SrAg$_{2}$GaSn (Imm2) was studied in DFT (PBEsol), where its longitudinal acoustic velocity (polycrystalline average) equals 3.608 km/s, its v$_{t}$ (polycrystal) equals 1.803 km/s and its Θ$_{D}$ (elastic) equals 212.6 K. Pd$_{9}$MgZn$_{2}$ (P-3m1) was studied in DFT (PBEsol), where its longitudinal acoustic velocity (polycrystalline average) equals 4.665 km/s, its v$_{t}$ (polycrystal) equals 2.045 km/s and its Θ$_{D}$ (elastic) equals 282.3 K. TiIrCo4 (F-43m) was studied in MACE-MPA-0 (machine-learned potential), where its longitudinal acoustic velocity (polycrystalline average) equals 5.533 km/s, its v$_{t}$ (polycrystal) equals 2.894 km/s and its Θ$_{D}$ (elastic) equals 418.0 K. Within DFT (PBEsol), AgPd$_{2}$Pt$_{5}$ (Amm2) is found to have a longitudinal acoustic velocity (polycrystalline average) of 4.256 km/s, a v$_{t}$ (polycrystal) of 1.874 km/s and a Θ$_{D}$ (elastic) of 254.8 K. Y$_{3}$GaN (Pm-3m) was studied in SevenNet-0 (machine-learned potential), where its longitudinal acoustic velocity (polycrystalline average) equals 4.965 km/s, its v$_{t}$ (polycrystal) equals 2.591 km/s and its Θ$_{D}$ (elastic) equals 310.0 K. VCuPd2 (I-4m2) was studied in DFT (PBEsol), where its longitudinal acoustic velocity (polycrystalline average) equals 5.422 km/s, its v$_{t}$ (polycrystal) equals 2.724 km/s and its Θ$_{D}$ (elastic) equals 383.3 K. RhIn$_{2}$ (Fm-3m) was studied in r2SCAN meta-GGA, where its longitudinal acoustic velocity (polycrystalline average) equals 4.125 km/s, its v$_{t}$ (polycrystal) equals 1.901 km/s and its Θ$_{D}$ (elastic) equals 231.0 K. Within DFT (PBEsol), Cs2KAl3Bi3H3 (R3) is found to have a longitudinal acoustic velocity (polycrystalline average) of 2.952 km/s, a v$_{t}$ (polycrystal) of 1.711 km/s and a Θ$_{D}$ (elastic) of 185.7 K. Ru$_{2}$AlGa (P4/mmm) was studied in r2SCAN meta-GGA, where its longitudinal acoustic velocity (polycrystalline average) equals 6.369 km/s, its v$_{t}$ (polycrystal) equals 3.478 km/s and its Θ$_{D}$ (elastic) equals 486.6 K. Cr$_{3}$MoRu$_{2}$ (R-3m) was studied in HSE06 hybrid DFT, where its longitudinal acoustic velocity (polycrystalline average) equals 6.838 km/s, its v$_{t}$ (polycrystal) equals 3.575 km/s and its Θ$_{D}$ (elastic) equals 510.3 K. MoW$_{3}$C$_{4}$ (Cm) was studied in r2SCAN meta-GGA, where its longitudinal acoustic velocity (polycrystalline average) equals 4.949 km/s, its v$_{t}$ (polycrystal) equals 2.632 km/s and its Θ$_{D}$ (elastic) equals 389.9 K. Mo$_{6}$IrPt (Pm-3) was studied in DFT (PBEsol), where its longitudinal acoustic velocity (polycrystalline average) equals 5.720 km/s, its v$_{t}$ (polycrystal) equals 2.758 km/s and its Θ$_{D}$ (elastic) equals 373.3 K. Within PET-OMat-S (machine-learned potential), FeGaSn (F-43m) (remark: not the ground state) is found to have a longitudinal acoustic velocity (polycrystalline average) of 3.345 km/s, a v$_{t}$ (polycrystal) of 1.863 km/s and a Θ$_{D}$ (elastic) of 234.9 K. TiTaMo2 (F-43m) was studied in PET-OMAD-S (machine-learned potential), where its longitudinal acoustic velocity (polycrystalline average) equals 4.835 km/s, its v$_{t}$ (polycrystal) equals 2.052 km/s and its Θ$_{D}$ (elastic) equals 275.2 K. FeRhCoSi (F-43m) was studied in HSE06 hybrid DFT (remark: doubtful: the cell is unstable against strain in DFT), where its longitudinal acoustic velocity (polycrystalline average) equals 6.470 km/s, its v$_{t}$ (polycrystal) equals 3.482 km/s and its Θ$_{D}$ (elastic) equals 500.5 K. Within SevenNet-l3i5 (machine-learned potential), Sn$_{3}$Si$_{2}$Ge$_{4}$C$_{3}$ (Cm) is found to have a longitudinal acoustic velocity (polycrystalline average) of 4.857 km/s, a v$_{t}$ (polycrystal) of 2.366 km/s and a Θ$_{D}$ (elastic) of 298.0 K. Y2AgSi (Fm-3m) was studied in PET-OMAD-S (machine-learned potential), where its longitudinal acoustic velocity (polycrystalline average) equals 4.486 km/s, its v$_{t}$ (polycrystal) equals 2.296 km/s and its Θ$_{D}$ (elastic) equals 274.2 K. Within MACE-MPA-0 (machine-learned potential), ZrPt$_{4}$Sn (F-43m) is found to have a longitudinal acoustic velocity (polycrystalline average) of 4.016 km/s, a v$_{t}$ (polycrystal) of 1.794 km/s and a Θ$_{D}$ (elastic) of 230.8 K. Within DFT (PBEsol), Ti$_{2}$NbN$_{3}$ (Immm) is found to have a longitudinal acoustic velocity (polycrystalline average) of 9.231 km/s, a v$_{t}$ (polycrystal) of 5.320 km/s and a Θ$_{D}$ (elastic) of 824.3 K. Within DFT (PBEsol), TiZnAl (Immm) is found to have a longitudinal acoustic velocity (polycrystalline average) of 6.800 km/s, a v$_{t}$ (polycrystal) of 4.163 km/s and a Θ$_{D}$ (elastic) of 553.7 K. SrMg$_{2}$In (F-43m) was studied in HSE06 hybrid DFT, where its longitudinal acoustic velocity (polycrystalline average) equals 3.822 km/s, its v$_{t}$ (polycrystal) equals 2.165 km/s and its Θ$_{D}$ (elastic) equals 237.9 K. InAl$_{4}$As$_{3}$Sb$_{2}$ (Imm2) was studied in DFT (PBEsol), where its longitudinal acoustic velocity (polycrystalline average) equals 4.861 km/s, its v$_{t}$ (polycrystal) equals 2.696 km/s and its Θ$_{D}$ (elastic) equals 300.3 K. Within PET-OMat-S (machine-learned potential), OsPdSb (F-43m) is found to have a longitudinal acoustic velocity (polycrystalline average) of 4.328 km/s, a v$_{t}$ (polycrystal) of 1.888 km/s and a Θ$_{D}$ (elastic) of 237.7 K. cubic AuMg3N (Pm-3m) was studied in PET-OMAD-S (machine-learned potential), where its longitudinal acoustic velocity (polycrystalline average) equals 4.934 km/s, its v$_{t}$ (polycrystal) equals 2.807 km/s and its Θ$_{D}$ (elastic) equals 375.3 K.